[ωB97X-D3(BJ)] gaseous GeF(OH)3⁺, doublet, cation of: fluorotrihydroxygermane: largest O–Ge–O bond angle = 116 degrees